Simulation summary

## Zr$_6$FeZn (#12), neutral V$_\text{Zn}$ center, calculated in a cell of 32 atoms
HISS results
density of electronic states g(E) within roughly 0.4 eV on either side of the Fermi level: 0.718 states/eV per atom
spin polarization ratio near the Fermi energy: 1.47 %
total magnetic moment per cell: 9.529 μB
highest spin moment of any atom: 2.885 μB